{"compound": "bare (1-102)-oriented α-Al2O3 substrate", "system": "ordered monolayer of the alcohol C12H26O (R-OH → RO* + H*, R = dodecyl, H* on a surface anion), 2.74 molecules per nm², 2 per cell", "method": "BEEF-vdW on rev-vdW-DF2 geometries", "remark": "this kind of calculation missed its lab check; such changes were mostly too negative", "work function shift ΔΦ on coating (vacuum-level step, excluding band bending) [eV]": -0.62}